Simulation summary

Within r2SCAN+U+rVV10 shifted to the HSE06 gap, Ni(SO4)2 in C2/m is found to have a refractive index at 589 nm (at 40° from c) of 2.89, a refractive index at 589 nm (along b) of 2.08 and a refractive index at 589 nm (at 31° from a) of 2.53.
Within r2SCAN+rVV10, TlSn2Cl5 in I4/mcm is found to have a theoretical band gap of 3.17 eV.
Within DFT (r2SCAN), Ti2CrRu in P4/mmm is found to have a mean Bader basin volume (Ti) of 10.2 Å³, a mean Bader basin volume (Cr) of 15.8 Å³ and a mean Bader basin volume (Ru) of 21.9 Å³.
La5Rh2Sb in I4/mcm was studied in DFT (r2SCAN), where its magnetisation equals 0.026 T and its spin polarisation at Fermi level equals -22 %.
La3SbN2 in Pmmn was studied in r2SCAN shifted to the HSE06 gap+SOC, where its theoretical onset above band gap equals 0.13 eV, its onset of direct absorption at 10 per μm equals 2.03 eV, its direct absorption at 589 nm equals 12 per μm and its efficiency of an ideal solar cell 0.5 μm thick by direct absorption equals 2.3 %.
Within r2SCAN+rVV10, La4BBrCl4 in C2/m is found to have a permittivity at 633 nm (ε1) of 3.0 and a permittivity at 633 nm (ε2) of 3.4.
Within DFT (r2SCAN), ordered Sr0.5Ca0.5Pd in Amm2 is found to have a formation energy of -0.62 eV/atom.
Within DFT (r2SCAN), C14 FeBe2 is found to have an elastic constant (C11) of 365 GPa, an elastic constant (C12) of 48.2 GPa, an elastic constant (C13) of 43.5 GPa, an elastic constant (C33) of 384 GPa and an elastic constant (C44) of 150 GPa.
Within r2SCAN+rVV10, Fr2Mg2Po3 in C2/m is found to have a formation energy of -0.96 eV/atom.
K2LaUS4 in P2/m was studied in r2SCAN+rVV10, where its electrons per atom (filled shells, U 5f) equals 3.1, its band centre from the valence band top (filled shells, U 5f) equals -0.48 eV, its electrons per atom (filled shells, S 3p) equals 4.8 and its band centre from the valence band top (filled shells, S 3p) equals -3.73 eV.
Within DFT (r2SCAN), Sc2ZrCu in P4/mmm is found to have a plasma frequency of 3.69 eV, a rms Fermi velocity of 3.38 ×10⁵ m/s, a resistivity times mean free path of 13.0 ×10⁻¹⁶ Ω m², a lowest plasma frequency of 3.16 eV, a highest plasma frequency of 3.93 eV and a resistivity times mean free path along best axis of 11.4 ×10⁻¹⁶ Ω m².
PbCdMnF6 in P-31c was studied in r2SCAN+U shifted to the HSE06 gap, where its onset of direct absorption at 1 per μm equals 4.63 eV, its theoretical onset above band gap equals 0.70 eV, its onset of direct absorption at 10 per μm equals 6.04 eV, its direct absorption at 589 nm equals 0.00 per μm and its efficiency of an ideal solar cell 0.5 μm thick by direct absorption equals 0.0 %.
Hf2MnFe in P4/mmm was studied in DFT (r2SCAN), where its wavelength (dip in reflectance) equals 600 nm and its reflectance (dip in reflectance) equals 37 %.
Within DFT (r2SCAN), CaAu6Sb2 in C2/m is found to have a states at the Fermi level per eV per atom of its element (Ca 3d) of 0.20, a states at the Fermi level per eV per atom of its element (Au 5d) of 0.081, a states at the Fermi level per eV per atom of its element (Sb 5s) of 0.039 and a states at the Fermi level per eV per atom of its element (Sb 5p) of 0.61.
LiBiP2O7 in P21 was studied in hybrid DFT (HSE06), where its theoretical band gap equals 5.80 eV.
Within r2SCAN+rVV10, C12H15Cl3NO5P in P21 is found to have an energy above hull of 316 meV/atom, a cohesive energy of 4.52 eV/atom and a density of 1.76 g/cm³.